Task: estimate the DD-r²SCAN result for the complex formed by O-site S and Hf-site Ti in m-hafnium oxide (in its lowest form at each charge) (remark: its two charges lie on unlike sites or axes; not checked against measurements).
Answer: (0/−) thermodynamic transition level above the valence band edge 4.10 eV, rate of change with pressure of E_T − E_V for the (0/-1) level -29 meV/GPa and pressure coefficient of the (0/-1) transition level relative to the conduction band, as depth below the CBM 36 meV/GPa

Q: What does r²SCAN+rVV10 give for the band of the antisymmetric C-H stretch of CH3 bonded to Ir (2 modes per cell) at the reacting site before the step Me* + H* → CH4 (earlier: CH4 dissociates at a bond to H) on adsorbate-free Ir(111) (1.0 nm² cell) (remark: not checked against measurements)?
A: The IR band intensity per simulation cell (electric field along the surface normal) is 0.0 km/mol.

Task: estimate the DFT-r2SCAN result for Sb_Si at the coincidence-site-lattice interface between Si-terminated CoSi2(111) and N-terminated wurtzite AlN(000-1) (most stable site, one solute atom per 1.10 nm², matched at 9:13 surface cells, rotated by 13.9°, AlN strained by 0.7% and 0.7%) (remark: an idealized interface, with no sites tried inside the AlN).
Answer: distance between the antimony solute and its closest cobalt neighbor 2.43 Å, distance between the antimony solute and its closest silicon neighbor 2.78 Å, Bader charge on the Sb solute atom 0.29 e and Voronoi cell volume of the Sb solute 17.2 Å^3

Task: estimate the LAK on r²SCAN+rVV10 geometries result for Sb-doped 2H-MoTe2 (P63/mmc, 6.25% of Te sites substituted, 1.6×10²¹ cm⁻³) (bulk layered crystal, periodic array of neutral dopants, at the undoped r2SCAN+rVV10 lattice, no spin-orbit coupling) (remark: not checked against measurements; its carriers are neither clearly free nor bound; the valence band edge is ill-defined).
Answer: theoretical mean height above the valence band edge of the impurity band in the forbidden gap 0.08 eV, theoretical E_min − E_VBM for the impurity band in the gap -0.15 eV, theoretical in-gap impurity band maximum above the valence band edge 0.33 eV, filling fraction of the dopant-induced band in the gap 51 %, Sb character of the in-gap impurity band 13 % and projection of the in-gap impurity band onto the atoms adjacent to Sb 39 %

Q: What does B3LYP-D4/C-PCM give for the second transition state in the aqueous cleavage of the Ga-N bond of Ga(OH)2(H2O)-NHGa(OH)2(H2O) (a cluster model of GaN) by oxalic acid (3 further explicit waters, etchant at 1 mol/L, a path on which the metal first binds the new group; at this point: Ga-O forms)?
A: The magnitude of the imaginary wavenumber is 73 cm⁻¹.

Task: estimate the ωB97M-V without VV10//ωB97X-D3(BJ) result for gaseous PtMe2(PMe3) (name: dimethyl(trimethylphosphine)platinum) (remark: not checked against measurements).
Answer: static electronic polarizability (α_xx + α_yy + α_zz)/3 19.8 Å^3

Q: What does LAK on r²SCAN geometries give for an In atom (bonded to 6 O at 2.16 to 2.29 Å) in amorphous indium gallium zinc oxide with an atomic ratio of In:Ga:Zn = 2:3:1 (defect-free, quenched sample 4) (remark: such values missed their lab check, which had only other elements; a learned potential made the glass)?
A: The ¹¹⁵In nuclear quadrupole coupling constant (C_Q) is -114 MHz.

Q: What does transition-state theory with Eckart tunneling on r²SCAN-D4//ωB97X-D3(BJ) give for the gas-phase conversion of SiCl(CH3)3 to SiBrCl(CH3)2 via protonolysis by HBr with release of CH4 (remark: the same calculation in ωB97M-V missed its lab check on rates)?
A: The log₁₀[k_∞(100 °C)/(cm³ molec⁻¹ s⁻¹)] is -31.9, the log₁₀[k_∞(200 °C)/(cm³ molec⁻¹ s⁻¹)] is -28.0, the log₁₀[k_∞(300 °C)/(cm³ molec⁻¹ s⁻¹)] is -25.4 and the log₁₀[k_∞(400 °C)/(cm³ molec⁻¹ s⁻¹)] is -23.6.

Task: estimate the r²SCAN+rVV10 result for the reaction Si-O + H2 → Si-H + H-O of one molecule with one Si-O bond in amorphous-phase MgSiO3 (at one 1.68 Å bond picked as typical, with the attacked Si bonded to 4 O, and the leaving O to 2 Si and 1 Mg at angles of 90° and 154° to the bond, with the molecule beside it, before it reacts) (remark: a learned potential made the glass).
Answer: Bader atomic charge Q of the attacked silicon centre 3.23 e, QTAIM charge of the leaving O atom -1.66 e, QTAIM charge of the molecule's attacking H atom 0.06 e and Bader charge of the transferred hydrogen -0.07 e

Task: estimate the DD-PBE0 on HSE06 geometries result for Al on Si's site next to Mg on Si's site in 4H-SiC in P63mc (4H polytype, charge -1, spin 1, on the hexagonal site of Si and the quasi-cubic site of Si, about Cs symmetry, nucleus: C with 3 Si at 1.86 to 1.87 Å and 1 Mg at 2.15 Å, 3.55 Å from the atom with the most spin).
Answer: A_iso(¹³C) 18.2 MHz, dipolar ¹³C hyperfine coupling constant T (A∥ = a_iso + 2T) 22.3 MHz and spin density integrated over the atom's Voronoi cell 0.468 electrons

Q: What does ωB97M-V//r²SCAN+rVV10 give for the ligand transfer O* + BF3 → O-BF2* + F*, which hands F to a top Zr atom (originally bonded to 6 O) on bare monoclinic ZrO2(-111) (1.33 nm² cell) (remark: not checked against measurements)?
A: The energy of adsorption before the reaction step (negative if bound) is -2.54 eV.

Task: estimate the r²SCAN+rVV10 result for yttrium-doped HfO2 in the polar Pca2_1 phase, Y on 6.25% of cation sites with compensating V_O on 1.56% of O sites ((001) film at -2% biaxial strain, one quasi-random Hf30Y2O63 cell, lowest unconstrained path found for polarization reversal in 32 formula units).
Answer: average volume per cation in the transition-state structure 32.72 Å^3 and theoretical E_gap (at the transition state) 4.0 eV

Task: estimate the PBE0-D3(BJ)//ωB97X-D3(BJ) result for the gas-phase dissociation Cu(nacnac)(NCMe) → Cu(nacnac) + MeCN (NCMe: acetonitrile, nacnac: N,N'-dimethyl-2,4-pentanediiminato) (remark: not checked against measurements).
Answer: dissociation energy at 0 K 0.98 eV

Q: What does DFT-r2SCAN give for trivalent Si center back-bonded to two Si atoms and one O atom near the Si(001)/HfSiO4 interface (0.7 Å into the Si from interface 1, the upper (001) face of Si against HfSiO4, total charge 0, reaction: Si• + H2O → Si-OH + H) (remark: one path at one site in one model; the start was held apart, and is no minimum; the released atom ends up bonded, not free; more than one step, with one saddle converged; the path dips below its start; only H's modes are counted; not checked against measurements)?
A: The ZPE correction to E_a,fwd with ordinary hydrogen (protium) is -0.212 eV, the zero-point energy contribution to the forward reaction barrier for deuterium is -0.150 eV, the zero-point shift of the backward barrier, protium is -0.086 eV, the ZPE correction to the reverse activation energy (D) is -0.061 eV, the change in reaction energy due to zero-point energy, for hydrogen is -0.125 eV and the change in reaction energy due to zero-point energy, deuterated is -0.089 eV.

Task: estimate the transition-state theory on r²SCAN+rVV10 result for a single In adatom on Ge(100)-(2×1), with one H on each dimer atom (remark: this method missed its lab check on barriers; may depend on the cell and k-mesh).
Answer: single-path hopping rate in the most favorable direction at 25 °C 3.9e+08 s⁻¹, single-path hopping rate in the most favorable direction at 100 °C 1.8e+09 s⁻¹, single-path hopping rate in the most favorable direction at 250 °C 1e+10 s⁻¹ and single-path hopping rate in the most favorable direction at 400 °C 2.6e+10 s⁻¹

Task: estimate the PBE0-D4//rev-vdW-DF2 result for the sublimation 1/2 Al2(C8H18As)2(Et)4(s) → AlAsC12H28(g) (C8H18As has SMILES CC(C)(C)[As-]C(C)(C)C) (molecular crystal, space group P2/c, 2 formula units per primitive cell, hypothetical packing copied from the In analogue) (remark: the same calculation in rev-vdW-DF2 missed its lab check on differences between like compounds).
Answer: static sublimation energy without vibrational contributions 175.7 kJ/mol and Δ_subH at 298 K (approximated by static Δ_subE − 2RT) 170.7 kJ/mol

Task: estimate the harmonic transition-state theory on optB88-vdW//rev-vdW-DF2 result for the reaction CCCC(CF)O* → CCCC(C)O* + F* on Al/Cu-terminated θ-CuAl2(101) (remark: the same calculation in rev-vdW-DF2 missed its lab check on barriers; a lower minimum than the products' lies just after the saddle; the barrier may be far too high, as the top wasn't joined to the reactant; no saddle, as the path falls straight to the products).
Answer: log10 of the reverse reaction rate per site in s⁻¹ at unit coverages and 300 °C -10.2

Task: estimate the DFT-r2SCAN result for an extra Ti atom in amorphous Si3N4 (charge +4, mean over cells' lowest sites) (remark: a learned potential made the glass; the guest binds to a flaw of the glass in some cells).
Answer: net Bader charge of Ti 2.12 e and net spin moment 0.0 Bohr magnetons

Task: estimate the LAK on r²SCAN geometries result for an O atom (bonded to 1 In and 3 Zn at 1.92 to 2.22 Å) in amorphous In-Zn oxide (In:Zn = 1:1) (defect-free, quenched sample 7) (remark: such values missed their lab check; a learned potential made the glass).
Answer: C_Q(¹⁷O) -3.32 MHz

Q: What does harmonic transition-state theory on optB88-vdW//rev-vdW-DF2 give for the reaction Al(N(CH3)2)2(Me-amd)* → Al(N(CH3)2)(Me-amd)* + N(CH3)2* on Al/Cu-terminated η2-CuAl(001) (axes b < c < a) (Me-amd: N,N'-dimethylacetamidinate) (remark: the same calculation in rev-vdW-DF2 missed its lab check on barriers; the barrier may be too low, as DFT didn't follow the whole path)?
A: The log10 of the forward rate coefficient in s⁻¹ at 200 °C is 4.6, the log10 of the forward rate coefficient in s⁻¹ at 300 °C is 6.2, the log10 of the forward rate coefficient in s⁻¹ at 400 °C is 7.4, the log10 of the reverse reaction rate per site in s⁻¹ at unit coverages and 300 °C is 4.6 and the log10 of the reactive sticking probability at 300 °C is 0.0.

Task: estimate the PBE0-D3(BJ)//ωB97X-D3(BJ) result for the gas-phase ligand exchange TiCpCl3 + SiH3N(CH3)2 → Ti(N(CH3)2)CpCl2 + SiH3Cl (remark: not checked against measurements).
Answer: Δ_rH(298 K) 2.8 kJ/mol

Task: estimate the DFT-r2SCAN result for a Zn atom (neighbours O at 1.94, 1.96 and 1.97 Å; H at 1.64 Å; nearest metal Zn at 2.89 Å; 1.64 Å from the defect) at an O vacancy holding one H (charge -1; as H on metal; the missing O was bonded to 2 In and 2 Zn; nearest metals In at 1.6 Å, In at 2.0 Å, Zn at 2.1 Å, Zn at 3.2 Å and Zn at 3.5 Å) in amorphous indium gallium zinc oxide with an atomic ratio of In:Ga:Zn = 5:1:3 (remark: not checked against measurements; a learned potential made the glass; metals trap two of the electrons, and in HSE06 such forms are almost never as stable as charge +1; without the cell's charged background, about 0.2 eV higher per unit of positive charge; with the core hole its sign may differ).
Answer: initial-state zinc 1s core-electron binding energy minus its mean value in the film without defects 0.47 eV and ΔE_B(Zn 1s, initial state) with respect to the same site in the defect-free cell 0.60 eV

Task: estimate the DD-RSH-CAM result for a Mo interstitial in cubic scandium oxide in Ia-3, #206 (remark: a lower state may be missing; less sure for a partly filled d or f shell; an unsure finite-size correction; the host's gap may be too wide; this method missed its lab check).
Answer: (6+/5+) thermodynamic transition level above the valence band edge 1.36 eV and (6+/5+) thermodynamic transition level below the conduction band edge 5.91 eV

Task: estimate the vdW-DF2 result for H2O2 adsorbed on the bare (111) facet of Pd (coverage 0.95 per nm², reacted: split into 2 × OH (on Pd), 1 O-O bond opened) (remark: the same calculation in r2SCAN+rVV10 missed its lab check; other products may be lower).
Answer: energy change on reactive adsorption of the gas-phase molecule (negative if exothermic) -2.39 eV